Calculated properties

crystal  symmetry  functional  result
Sr5CaAg4Li2  C2/m  PET-OMat-S (machine-learned potential)  polycrystalline shear modulus in the Voigt-Reuss-Hill approximation 8.69 GPa; Young's modulus E in the Hill approximation 23.15 GPa; ν_H 0.332; polycrystalline longitudinal sound velocity 2.909 km s⁻¹; speed of sound (shear waves, polycrystal) 1.460 km s⁻¹; Debye temperature Θ_D from the average sound velocity 154.6 K
BaAsO3  Fm-3m  vdW-DF2  polycrystalline shear modulus in the Voigt-Reuss-Hill approximation 58.23 GPa; Young's modulus E in the Hill approximation 149.4 GPa; ν_H 0.283; polycrystalline longitudinal sound velocity 5.656 km s⁻¹; speed of sound (shear waves, polycrystal) 3.111 km s⁻¹
AlGeO3  P-31m  PET-MAD-S 1.6 (machine-learned potential)  polycrystalline shear modulus in the Voigt-Reuss-Hill approximation 70.51 GPa; Young's modulus E in the Hill approximation 180.0 GPa; C11 314.4 GPa; C12 85.34 GPa; C13 64.17 GPa; C33 191.9 GPa
InGaAl4P2Sb4  Cm  PET-OMat-S (machine-learned potential)  polycrystalline shear modulus in the Voigt-Reuss-Hill approximation 30.66 GPa; Young's modulus E in the Hill approximation 77.35 GPa; Γ-point frequency of the computational cell's topmost phonon branch 412.0 cm-1; E_mix (ref. GaAl2PSb2 and InAl2PSb2, both Imm2) 0.933 meV/atom; ν_H 0.261; Vickers hardness H_V from an empirical formula 4.630 GPa